{"formula": "amorphous SiO2 with 4.1 × 10¹⁴ OH groups/cm²", "case": "reaction O-SiMe2Cl* + H2O → O-SiMe2(OH)* + HCl (co-reactant's ligand exchange; following O-H* + SiMe2Cl2 → O-SiMe2Cl* + HCl; the grafted Si is bonded to one O of the surface), 1.45 nm² cell", "xc": "r2SCAN+rVV10", "remark": "one patch of a glass that a learned potential made", "E_HOMO (slab, vs. vacuum, after reaction, any gas product removed) [eV]": -7.43, "lowest unoccupied energy level of the product slab with respect to vacuum, without any gaseous by-product [eV]": -1.65, "outward dipole of the supercell after the reaction and removal of any gaseous by-product, minus that of the pre-reaction surface [e Å]": 0.02}
{"formula": "bare Ge(111), with adatoms and rest atoms (2×2)", "case": "etch step SF4(g) → F (on 1 Ge) + SF3 (on 1 Ge) (SF4 breaking its S-F bond), 1.66 nm² cell", "xc": "r2SCAN+rVV10", "remark": "its k-points omit Γ, so the gap may be too wide", "vacuum-referenced highest occupied eigenvalue of the slab prior to the step [eV]": -4.79, "E_LUMO (slab, before reaction, vs. vacuum) [eV]": -4.20}
{"formula": "(100) surface of Si0.5Ge0.5 in the 2×1 reconstruction with one H at each end of every dimer", "case": "etch step (*Ge)2(*SiH)Ge• + CF3I(g) → (*Ge)2(*SiH)GeI + CF3(g) (the dangling bond taking I from CF3I), 1.22 nm² cell", "xc": "r2SCAN+rVV10", "remark": "its k-points omit Γ, so the gap may be too wide; one random arrangement of the alloy", "vacuum-referenced highest occupied eigenvalue of the slab prior to the step [eV]": -5.00, "E_LUMO (slab, before reaction, vs. vacuum) [eV]": -4.11, "highest occupied eigenvalue of the reacted slab, referenced to the vacuum level, with no gas-phase products present [eV]": -5.35, "vacuum-aligned lowest unoccupied level of the product slab, free of gaseous products [eV]": -3.68}
{"formula": "NH2/NH-terminated β-Si3N4(0001) (6.0 and 6.0 nm⁻², respectively)", "case": "reaction N-SiI3* + NH3 → N-SiI2(NH2)* + HI (co-reactant's ligand exchange; following N-H* + SiI4 → N-SiI3* + HI; the grafted Si is bonded to one NH of the surface), 1.50 nm² cell", "xc": "r2SCAN+rVV10", "position of the slab's highest filled level on the vacuum scale prior to the reaction step [eV]": -4.91, "pre-reaction slab LUMO (vs. vacuum) [eV]": -2.58, "E_HOMO (slab, vs. vacuum, after reaction, any gas product removed) [eV]": -4.93, "lowest unoccupied energy level of the product slab with respect to vacuum, without any gaseous by-product [eV]": -1.61}